Calculated properties

2H-NbS₂ in P6₃/mmc
functional: GFN1-xTB (tight binding)
remark: doubtful: it relaxed to a cell whose proportions differ from the given one's by over 8%
density of states within about 0.4 eV of the Fermi level: 1.020 states/eV per atom

Ge6 Ni1 Y2 in Pm, substitutional zirconium on the yttrium site (10-fold site), site fraction 1/8
functional: r2SCAN+SOC
density of states within about 0.4 eV of the Fermi level: 0.243 states/eV per atom

Al2 Mg3 Pt3 in P6₃/mcm
functional: optPBE-vdW
density of states within about 0.4 eV of the Fermi level: 0.370 states/eV per atom

Ga1 Ti3 in Pm3̄n, substitutional germanium on the gallium site, site fraction 1/8
functional: HSEsol
density of states within about 0.4 eV of the Fermi level: 0.935 states/eV per atom

B6 Co21 Ge2 in Fm3̄m
functional: WC
density of states within about 0.4 eV of the Fermi level: 1.147 states/eV per atom
spin polarisation near the Fermi level: -28.69 %
largest spin moment on one atom: 1.439 μB

C3 Hf1 Nb4 in P6₃/mmc, substitutional nitrogen on the carbon site (site 2 of 2), 5.56% N substitution
functional: PBEsol
density of states within about 0.4 eV of the Fermi level: 0.578 states/eV per atom

TiNbZnSn in Pmmm, neutral Sn-on-Zn antisite, 32-atom cell
functional: optPBE-vdW
density of states within about 0.4 eV of the Fermi level: 0.536 states/eV per atom

C5 Ge2 Si7 in I4̄m2
functional: LDA
density of states within about 0.4 eV of the Fermi level: 0.190 states/eV per atom

Co3 S2 Sn2 in R3̄m, neutral tin monovacancy (8-fold site), 28-atom simulation cell
functional: PBEsol
density of states within about 0.4 eV of the Fermi level: 0.548 states/eV per atom
net spin moment of the cell: 0.002 μB
largest spin moment on one atom: 0.000 μB

Cu1 Ga3 Ir4 in I4/mmm, neutral gallium-on-copper antisite, 32-atom simulation cell
functional: r2SCAN
density of states within about 0.4 eV of the Fermi level: 0.251 states/eV per atom

As1 La1 Pt1 in P6₃/mmc, substitutional phosphorus on the arsenic site, site fraction 1/12
functional: PBEsol
density of states within about 0.4 eV of the Fermi level: 0.354 states/eV per atom

Ga2 La3 Rh18 Si10 in C2, close dopant pair
functional: PBEsol
density of states within about 0.4 eV of the Fermi level: 0.386 states/eV per atom
interaction energy of the pair (negative for attraction): 0.006 eV